HfO2 (orthorhombic, Pca21, polar) with 1.56% of the anions replaced by N and 1.56% by H, stress-free, Hf32O62NH cell, uniform polarization reversal with the polar and spacer layers swapping roles
functional: DFT (LDA)
remark: not checked against measurements
energy of the polarization-reversed state with respect to the starting state, for a fixed dopant arrangement: 18.2 meV per formula unit
spontaneous polarization P_s (half the switched charge along c): 56.6 μC/cm²

Sc/Mo co-substituted Pca2₁ Hf0.5Zr0.5O2 (Sc on 12.5% of cation sites, Mo on 6.25% of cation sites), stress-free, one quasi-random Hf13Zr13Sc4Mo2O64 cell, uniform polarization reversal with the polar and spacer layers swapping roles
functional: DFT (LDA)
remark: not checked against measurements
energy of the polarization-reversed state with respect to the starting state, for a fixed dopant arrangement: 0.7 meV per formula unit
spontaneous polarization P_s (half the switched charge along c): 54.3 μC/cm²

La/Ta co-substituted Pca2₁ Hf0.5Zr0.5O2 (La on 6.25% of cation sites, Ta on 6.25% of cation sites), (001) film at 0% biaxial strain, one quasi-random Hf14Zr14La2Ta2O64 cell, uniform polarization reversal through the tetragonal structure
functional: DFT-PBEsol
remark: not checked against measurements
energy of the polarization-reversed state with respect to the starting state, for a fixed dopant arrangement: -6.8 meV per formula unit
spontaneous polarization P_s (half the switched charge along c): 51.3 μC/cm²

polar orthorhombic Hf0.5Zr0.5O2 (space group Pca2_1) with 6.25% of the cations replaced by Sc and 3.12% of the anions replaced by H, stress-free, one quasi-random Hf15Zr15Sc2O62H2 cell, uniform polarization reversal with the polar and spacer layers swapping roles
functional: DFT-r2SCAN
remark: not checked against measurements
energy of the polarization-reversed state with respect to the starting state, for a fixed dopant arrangement: 19.7 meV per formula unit
spontaneous polarization P_s (half the switched charge along c): 50.3 μC/cm²

polar orthorhombic (Pca21) Hf0.75Zr0.25O2 with Ba on 3.12% of the cation sites and compensating vacancies on 1.56% of the O sites, stress-free, one quasi-random Hf23Zr8BaO63 cell, uniform polarization reversal with the polar and spacer layers swapping roles
functional: DFT-r2SCAN
remark: not checked against measurements
energy of the polarization-reversed state with respect to the starting state, for a fixed dopant arrangement: 25.7 meV per formula unit
spontaneous polarization P_s (half the switched charge along c): 46.8 μC/cm²

polar orthorhombic HfO2 (space group Pca2_1) with 6.25% of the cations replaced by Sc and 3.12% of the anions replaced by H, stress-free, one quasi-random Hf30Sc2O62H2 cell, uniform polarization reversal with the polar and spacer layers swapping roles
functional: DFT-r2SCAN
remark: not checked against measurements
energy of the polarization-reversed state with respect to the starting state, for a fixed dopant arrangement: 19.3 meV per formula unit
spontaneous polarization P_s (half the switched charge along c): 50.4 μC/cm²

polar o-Hf0.5Zr0.5O2 with 6.25% of the cations replaced by Sn, (001) film at +2% biaxial strain, one quasi-random Hf15Zr15Sn2O64 cell, uniform polarization reversal through the tetragonal structure
functional: DFT-r2SCAN
remark: not checked against measurements; the tetragonal structure is no minimum here, so the path may pass by others
energy of the polarization-reversed state with respect to the starting state, for a fixed dopant arrangement: 2.6 meV per formula unit
spontaneous polarization P_s (half the switched charge along c): 39.0 μC/cm²

Zn/W co-substituted Pca2₁ ZrO2 (Zn on 6.25% of cation sites, W on 6.25% of cation sites), stress-free, one quasi-random Zr28Zn2W2O64 cell, uniform polarization reversal with the polar and spacer layers swapping roles
functional: r2SCAN+rVV10
remark: not checked against measurements
energy of the polarization-reversed state with respect to the starting state, for a fixed dopant arrangement: 7.5 meV per formula unit
spontaneous polarization P_s (half the switched charge along c): 52.4 μC/cm²

polar orthorhombic (Pca21) Hf0.5Zr0.5O2 with Sr on 6.25% of the cation sites and Nb on 12.5% of the cation sites, stress-free, one quasi-random Hf13Zr13Nb4Sr2O64 cell, uniform polarization reversal with the polar and spacer layers swapping roles
functional: r2SCAN+rVV10
remark: not checked against measurements
energy of the polarization-reversed state with respect to the starting state, for a fixed dopant arrangement: 5.9 meV per formula unit
spontaneous polarization P_s (half the switched charge along c): 50.9 μC/cm²

polar orthorhombic (Pca21) ZrO2 with S on 1.56% of the anion sites, stress-free, Zr32O63S cell, uniform polarization reversal with the polar and spacer layers swapping roles
functional: DFT (LDA)
remark: not checked against measurements
energy of the polarization-reversed state with respect to the starting state, for a fixed dopant arrangement: 23.6 meV per formula unit
spontaneous polarization P_s (half the switched charge along c): 56.2 μC/cm²

polar o-Hf0.5Zr0.5O2 with 12.5% of the cations replaced by Ce, (001) film at +2% biaxial strain, one quasi-random Hf14Zr14Ce4O64 cell, uniform polarization reversal through the tetragonal structure
functional: DFT-PBEsol
remark: not checked against measurements
energy of the polarization-reversed state with respect to the starting state, for a fixed dopant arrangement: 2.8 meV per formula unit
spontaneous polarization P_s (half the switched charge along c): 41.7 μC/cm²

O-deficient orthorhombic Pca2_1 Hf0.5Zr0.5O2 with uncompensated vacancies on 1.56% of the O sites, (001) film at +2% biaxial strain, one quasi-random Hf16Zr16O63 cell, uniform polarization reversal through the tetragonal structure
functional: r2SCAN+rVV10
remark: not checked against measurements; the tetragonal structure is no minimum here, so the path may pass by others
energy of the polarization-reversed state with respect to the starting state, for a fixed dopant arrangement: -0.4 meV per formula unit
spontaneous polarization P_s (half the switched charge along c): 47.5 μC/cm²

polar orthorhombic (Pca21) HfO2 with N on 3.12% of the anion sites and compensating vacancies on 1.56% of the O sites, (111) film at 0% biaxial strain, Hf32O61N2 cell, uniform polarization reversal with the polar and spacer layers swapping roles
functional: DFT (LDA)
remark: not checked against measurements
energy of the polarization-reversed state with respect to the starting state, for a fixed dopant arrangement: 35.2 meV per formula unit
spontaneous polarization P_s (half the switched charge along c): 54.4 μC/cm²

Mg/W co-substituted Pca2₁ Hf0.5Zr0.5O2 (Mg on 6.25% of cation sites, W on 6.25% of cation sites), stress-free, one quasi-random Hf14Zr14Mg2W2O64 cell, uniform polarization reversal with the polar and spacer layers swapping roles
functional: DFT-r2SCAN
remark: not checked against measurements
energy of the polarization-reversed state with respect to the starting state, for a fixed dopant arrangement: 4.3 meV per formula unit
spontaneous polarization P_s (half the switched charge along c): 50.4 μC/cm²

polar orthorhombic ZrO2 (space group Pca2_1) with 6.25% of the cations replaced by Ta and 3.12% of the anions replaced by N, stress-free, one quasi-random Zr30Ta2O62N2 cell, uniform polarization reversal with the polar and spacer layers swapping roles
functional: DFT-PBEsol
remark: not checked against measurements
energy of the polarization-reversed state with respect to the starting state, for a fixed dopant arrangement: 12.6 meV per formula unit
spontaneous polarization P_s (half the switched charge along c): 55.1 μC/cm²

polar orthorhombic (Pca21) HfO2 with Ca on 3.12% of the cation sites and Mo on 3.12% of the cation sites, stress-free, one quasi-random Hf30CaMoO64 cell, uniform polarization reversal with the polar and spacer layers swapping roles
functional: DFT-PBEsol
remark: not checked against measurements
energy of the polarization-reversed state with respect to the starting state, for a fixed dopant arrangement: 0.6 meV per formula unit
spontaneous polarization P_s (half the switched charge along c): 53.7 μC/cm²

polar o-Hf0.25Zr0.75O2 with 3.12% of the cations replaced by Ge, stress-free, one quasi-random Zr24Hf7GeO64 cell, uniform polarization reversal with the polar and spacer layers swapping roles
functional: DFT-r2SCAN
remark: not checked against measurements
energy of the polarization-reversed state with respect to the starting state, for a fixed dopant arrangement: 0.5 meV per formula unit
spontaneous polarization P_s (half the switched charge along c): 46.9 μC/cm²